Q: What does r²SCAN on HSE06 geometries give for Mg on Al's site next to Ti on Al's site in wurtzite AlN in P63mc (charge -1, spin 1/2, about Cs symmetry, nucleus: Al with 4 N at 1.85 to 1.89 Å, 3.03 Å from the atom with the most spin, mean of 2 alike)?
A: The ²⁷Al C$_Q$ is -3.39 MHz and the net unpaired spin inside the atomic Voronoi polyhedron is 0.005 electrons.